DFT results

DFT-r2SCAN predicts that V6Co5Ge5 (I-4) has a formation energy of -0.30 eV/atom. DFT-r2SCAN gives Ba2Eu(BO3)2 (C2/m) a formation energy of -3.03 eV/atom. DFT-r2SCAN gives YNi3 (R-3m) a formation energy of -0.35 eV/atom. When WOCl2 (phase not stated) is measured, the formation enthalpy is -648 kJ/mol (298 K). r²SCAN+U+rVV10 predicts that WOCl2 (P42/mcm) has a formation energy of -1.38 eV/atom. r²SCAN+D4 gives C5H2NBr3Cl2 (P1) (no spin) a formation energy of 0.06 eV/atom. r²SCAN+U predicts that PbCr2O4 (Fd-3m) has a formation energy of -1.96 eV/atom. DFT-r2SCAN predicts that TiBeB (P-6m2) has a formation energy of -0.58 eV/atom. DFT-r2SCAN gives LiVO2F2 (P2_1/m) a formation energy of -2.83 eV/atom. r²SCANh gives Y2O2Se (I4/mmm) a formation energy of -3.41 eV/atom. DFT-r2SCAN predicts that BaRuH8 (I422) has a formation energy of -0.33 eV/atom. DFT-PBE predicts that La2PuCu2 (P4/mbm) has a formation energy of -0.06 eV/atom. DFT-r2SCAN predicts that LiSrSF (P4/nmm) has a formation energy of -2.78 eV/atom.